Within ωB97X-D3(BJ), the gas-phase formation of Sn(CH3)I3 and CH4 from Sn(CH3)2I2 and HI by protonolysis is found to have a length of the newly formed Sn–I bond in the first product of 2.63 Å, a MBO of the newly formed Sn–I bond in product 1 of 1.05, a q_Hirshfeld(Sn) in product 1 of 0.36 e, a newly formed H–C bond distance in product 2 of 1.10 Å and a H-C Mayer BO (bond formed, product 2) of 1.00.